{"compound": "wet-etch step in which HF and H3O⁺ in water jointly break the Si-O bond of the SiO2 cluster model Si(OH)3-OSi(OH)3", "system": "3 further explicit waters, etchant at 1 mol/L, its parts already together, associative path", "method": "ωB97M-V/C-PCM//B3LYP-D4", "remark": "this method missed its lab check", "ΔGRC relative to isolated reactants (T = 25 °C) [kJ/mol]": 12.5, "ΔG‡(TS1) relative to separated reactants (Si–F formation + 2 H transfers, 25 °C) [kJ/mol]": 54.9, "ΔG of the first intermediate (adduct) vs. separated reactants at 25 °C [kJ/mol]": 8.2, "Gibbs free energy of TS2 (2 H transfers) relative to the separated reactants at 25 °C [kJ/mol]": 44.8, "Gibbs free energy change from the separated reactants to the second intermediate, an adduct, at 25 °C [kJ/mol]": 23.9, "ΔG(separated reactants → H-transfer TS3) at 25 °C [kJ/mol]": 31.0}